HSE06 hybrid DFT gives ErHSe (space group P-6m2) (remark: 4f levels left out) a calculated direct band gap of 2.73 eV and a calculated band-gap energy (incl. SOC) of 2.20 eV.
HSE06 hybrid DFT gives RaPb3O4 (space group P-62c) a volume per atom of 22 Å³ per atom.